{"formula": "orthorhombic SrMgGe3(001) surface", "sg": "Cmcm", "case": "8.1 Å film", "xc": "r2SCAN meta-GGA", "density of states within about 0.2 eV of the Fermi energy [states/eV per atom]": 0.413}
{"formula": "orthorhombic NbSiC2(100) surface", "sg": "Pmn2_1", "case": "4.8 Å film", "xc": "HSE06 hybrid DFT", "density of states within about 0.2 eV of the Fermi energy [states/eV per atom]": 0.125}